Simulation summary

AlSbSe3 (Cmc21)
functional: r²SCAN+rVV10
binding energy of a hydrogen-like acceptor: 79.4 meV
orbital radius of a hydrogen-like acceptor: 5.3 Å
binding energy of a hydrogen-like donor: 68.6 meV
orbital radius of a hydrogen-like donor: 5.8 Å
static permittivity that screens a point charge: 18.2